First-principles data

Compound & Case & Theory & Remark & Result \\
\hline
amorphous 3:1:2 indium-gallium-zinc oxide & O atom (bonded to 1 In, 1 Ga and 2 Zn; 2.79 Å from the defect) at interstitial H (charge +1; as a hydroxyl; nearest metals Zn at 2.3 Å, Zn at 2.3 Å, In at 2.6 Å, In at 2.9 Å and In at 3.0 Å) & r2SCAN & such values missed their lab check; a learned potential made the glass & ¹⁷O C_Q -2.67 MHz; η (EFG) 0.87 \\
interstitial vanadium inside the layer in free-standing monolayer 2H-MoTe2 & - & r²SCAN+rVV10 & not checked against measurements & binding energy of the free neutral atom to the sheet (positive if bound) 4.08 eV \\